First-principles data

Calculations on Pd_Zn in zinc telluride (substituted fraction x = 1/16) with r2SCAN meta-GGA yield a substitution energy of 1.8 eV.

Calculations on In_Sb^0 (site 1 of 2) in tetragonal In4Sb3Se in I-42m (32-atom cell, chemical potentials of the pure elements) with rMS-RPBEl (remark: doubtful: it includes the strain energy of another functional's geometry) yield a formation energy of -0.4 eV.

Calculations on the (10-10) surface of K2Pb2Ge2O7 in P-3 (10.0 Å film) with HSE06 hybrid DFT yield an electron affinity of 1.8 eV.

Calculations on orthorhombic BaAu2VSe4 in I222 with HSE06 hybrid DFT yield a largest spin moment on one atom of 1.219 μB.